Computed values

## C3H10NBr (space group P21/m)
r²SCAN+rVV10 results
electrons per atom (filled shells, Br 4p): 5.7
band centre from the valence band top (filled shells, Br 4p): -0.29 eV

## Dy8Rh5C12 (space group C2/m)
r2SCAN meta-GGA results
volume: 14.5 Å³/atom

## Ba6Sr2Ir (space group Immm)
r2SCAN meta-GGA results
formation energy: -0.15 eV/atom

## rhombohedral Ga3MgSc4 (space group R-3m)
r2SCAN meta-GGA results
formation energy: -0.54 eV/atom